Simulation summary

In4Ga3P3As4 (R3m) was studied in DFT-PBEsol, where its E_f equals -0.2 eV atom⁻¹.
Within DFT-HSE06, Al6 La1 Mn2 Y1 (Fm-3m) (remark: doubtful: it includes the strain energy of another functional's geometry) is found to have an E_f of 0.0 eV atom⁻¹.
Li3 Nb1 S2 Se2 (Cc) (Cc order with 67% unlike pairs) was studied in MACE-MPA-0+D3(BJ) (machine-learned potential), where its E_f equals -1.1 eV atom⁻¹.
Ru4SiGe (Pmn21) was studied in DFT-r2SCAN, where its E_f equals -0.2 eV atom⁻¹.